Calculated properties

## Ti4InGeC2 in P-6m2, No. 187, (11-20) face, 7.7-Å-thick slab
HSE06 results
density of electronic states g(E) within roughly 0.2 eV on either side of the Fermi level: 0.352 states/eV per atom

## Zr2TiPdNi3As4 in Pm, No. 6
r²SCAN results
cell parameter a: 6.406 Å
b: 3.795 Å
unit cell dimension c: 7.300 Å

## In3NAsSb in Cm, No. 8
r2SCAN+SOC results
remark: doubtful: it includes the strain energy of another functional's geometry
E_f: -0.1 eV per atom

## Ba8Pt3Pd2 in C2/m, No. 12, (1 1 0) face, 7.6-Å-thick slab
r²SCAN results
calculated band gap: 0.0 eV